crystal & case & method & remark & result \\
\hline
gas-phase reaction TaEt5 + H2O → TaEt4(OH) + C2H6 & - & ωB97M(2)//PBE0-D3(BJ) & not checked against measurements & ΔH_rxn at 298 K -170.2 kJ/mol \\
the gas-phase reaction SiCl3N(CH3)2 → SiCl3NCH3 + CH3 & - & rev-vdW-DF2//PBE0-D3(BJ) & - & ΔrH(298 K) 354.3 kJ/mol \\
the gas-phase ligand exchange MoO2I2 + BH3 → MoH(O)2I + BH2I & - & PW6B95-D3(BJ)//ωB97X-D3(BJ) & not checked against measurements & ΔrH(298 K) 62.3 kJ/mol \\
gas-phase reaction Ru(CH2CHCH2)2(cod) → Ru(cyclo[CH2CH2CHCHCH2CHCHCH])(CH2CHCH2) + CH3CHCH2 & cod: 1,5-cyclooctadiene & CCSD(T)//PBE0-D3(BJ) & not checked against measurements & ΔrH(298 K) 134.4 kJ/mol \\
gas-phase reaction RhHBr2 → RhBr + HBr & - & PBE0-D3(BJ) & not checked against measurements; a ground state's spin is unsure; spin-orbit coupling is treated only roughly & ΔH_rxn at 298 K 119.8 kJ/mol; reaction entropy change at 298 K, 1 bar 129 J/(mol K) \\
gas-phase reaction NiHF → Ni + HF & - & CCSD(T)//PBE0-D3(BJ) & not checked against measurements; a ground state's spin is unsure; a large T1 diagnostic & ΔH_rxn at 298 K 126.0 kJ/mol \\
the gas-phase reaction Nb(O)Et3 → Nb(O)HEt2 + C2H4 & - & CCSD(T)//PBE0-D3(BJ) & not checked against measurements & ΔH_rxn at 298 K 106.7 kJ/mol \\
gas-phase reaction Sn(NEt2)4 + HF → SnF(NEt2)3 + HNEt2 & - & r2SCAN-D4//PBE0-D3(BJ) & not checked against measurements & ΔH_rxn at 298 K -88.4 kJ/mol \\
gas-phase reaction HfMe4 + H2O → HfMe3(OH) + CH4 & - & CCSD(T)//PBE0-D3(BJ) & not checked against measurements & ΔH_rxn at 298 K -198.1 kJ/mol \\
gas-phase reaction W(OtBu)6 → W(OH)(OtBu)5 + Me2C=CH2 & - & r2SCAN-D4//PBE0-D3(BJ) & not checked against measurements & ΔH_rxn at 298 K 55.8 kJ/mol \\
gas-phase reaction PH2(tBu) + HF → PH2F + isobutane & - & CCSD(T)//PBE0-D3(BJ) & - & ΔH_rxn at 298 K -19.9 kJ/mol \\
gas-phase reaction Si(OCH3)3(CH2CH2CH3) + SiH(OSiH3)3 → SiH(OCH3)2(CH2CH2CH3) + Si(OCH3)(OSiH3)3 & second reactant: a molecular model of a hydride; surface modeled: silica & PW6B95-D3(BJ)//ωB97X-D3(BJ) & not checked against measurements & ΔrH(298 K) 4.5 kJ/mol \\
gas-phase reaction Pt(CH2CHCH2)2 → PtH(CH2CHCH2) + CH2CCH2 & - & ωB97M-V//PBE0-D3(BJ) & not checked against measurements & ΔrH(298 K) 267.3 kJ/mol \\
gas-phase reaction Zn(C2H5)(acac) → Zn(C2H5)(CH3) + CH3C(O)CHCO & acac: acetylacetonate & RPBE//PBE0-D3(BJ) & not checked against measurements & ΔrH(298 K) 154.3 kJ/mol \\
exchange reaction ReF6(g) + Si2H6(g) → ReHF5(g) + SiH3SiH2F(g) & - & r2SCAN-D4//ωB97X-D3(BJ) & not checked against measurements; strong spin-orbit coupling is left out & ΔrH(298 K) -11.8 kJ/mol \\
the gas-phase reaction SiH3(NEt2) + H2O → SiH3(OH) + HNEt2 & - & r2SCAN-D4//PBE0-D3(BJ) & not checked against measurements & ΔH_rxn at 298 K -44.7 kJ/mol \\
exchange reaction Rh(CH2CHCH2)(CO)2(g) + Zn(C2H5)2(g) → Rh(C2H5)(CO)2(g) + Zn(CH2CHCH2)(C2H5)(g) & - & PW6B95-D3(BJ)//ωB97X-D3(BJ) & not checked against measurements & ΔrH(298 K) 92.5 kJ/mol \\
gas-phase reaction Ir(CH2CHCH2)(CO)3 → Ir(CO)3 + CH2CHCH2 & - & r2SCAN+rVV10//PBE0-D3(BJ) & not checked against measurements & ΔrH(298 K) 248.8 kJ/mol \\
gas-phase reaction Ir(EtCp)(cod) → Ir(cod) + EtCp & cod: 1,5-cyclooctadiene & ωB97M(2)//PBE0-D3(BJ) & not checked against measurements; far from the other functionals & ΔrH(298 K) 516.9 kJ/mol \\
gas-phase reaction Al(dmap)(CH3)2 → Al(CH3)2 + dmap & dmap: 1-dimethylamino-2-propoxide & PBE0-D3(BJ) & not checked against measurements & ΔrH(298 K) 541.0 kJ/mol; ΔS at 298 K and 1 bar 215 J/(mol K) \\
abstraction reaction TaBr5 + H → TaBr4 + HBr in the gas phase & - & r2SCAN-D4//ωB97X-D3(BJ) & the same calculation in ωB97M-V missed its lab check on transition metals' reaction enthalpies; strong spin-orbit coupling is left out & ΔrH(298 K) -79.7 kJ/mol \\
abstraction reaction SiF4 + H → SiF3 + HF in the gas phase & - & CCSD(T)//ωB97X-D3(BJ) & - & ΔrH(298 K) 123.1 kJ/mol \\
gas-phase reaction Si(OMe)4 → SiH(OMe)3 + HCHO & - & CCSD(T)//PBE0-D3(BJ) & not checked against measurements & ΔH_rxn at 298 K 205.7 kJ/mol \\
gas-phase reaction BH2(vinyl) → BH + C2H4 & - & ωB97M(2)//PBE0-D3(BJ) & not checked against measurements & ΔH_rxn at 298 K 380.8 kJ/mol \\
the gas-phase reaction CaEt2 → CaHEt + C2H4 & - & ωB97M(2)//PBE0-D3(BJ) & not checked against measurements & ΔH_rxn at 298 K 86.9 kJ/mol \\
the gas-phase ligand exchange SiHCl3 + Al(C2H5)3 → SiCl3CH2CH3 + AlH(C2H5)2 & - & r2SCAN-D4//ωB97X-D3(BJ) & not checked against measurements & ΔrH(298 K) -27.7 kJ/mol \\
gas-phase reaction RuCl3 + NH3 → RuCl2(NH2) + HCl & - & PBE0-D3(BJ) & not checked against measurements; a ground state's spin is unsure & ΔH_rxn at 298 K 35.9 kJ/mol; reaction entropy change at 298 K, 1 bar -18 J/(mol K) \\
addition reaction MoO2F2 + SiH4 → Mo(SiH3O)(OH)F2 in the gas phase & - & PW6B95-D3(BJ)//ωB97X-D3(BJ) & not checked against measurements & ΔrH(298 K) -36.5 kJ/mol \\
gas-phase reaction SbH2(NiPr2) → SbH2(NHiPr) + propene & - & PBE0-D3(BJ) & not checked against measurements & ΔH_rxn at 298 K 70.4 kJ/mol; reaction entropy change at 298 K, 1 bar 189 J/(mol K) \\
the gas-phase reaction WCp2H2 + H2 → WCpH3 + CpH & - & ωB97M-V//PBE0-D3(BJ) & not checked against measurements; unsure, as CCSD(T) disagrees; a ground state's spin is unsure & ΔH_rxn at 298 K 324.5 kJ/mol; G(products) − G(reactants) at 298 K and 1 bar 291 kJ/mol; G(products) − G(reactants) at 500 K and 1 bar 269 kJ/mol; G(products) − G(reactants) at 700 K and 1 bar 247 kJ/mol \\
gas-phase reaction MoHCp(CO)3 → MoH(CO)3 + Cp & - & ωB97M-V//PBE0-D3(BJ) & not checked against measurements & ΔrH(298 K) 495.3 kJ/mol \\
gas-phase reaction Si(CH3)3(N(C(CH3)(NCH(CH3)2))(CH(CH3)2)) → Si(CH3)3(NHCH(CH3)2) + CH3CH(CH3)NCCH2 & - & PBE0-D3(BJ) & not checked against measurements & ΔrH(298 K) 127.3 kJ/mol; ΔS at 298 K and 1 bar 215 J/(mol K) \\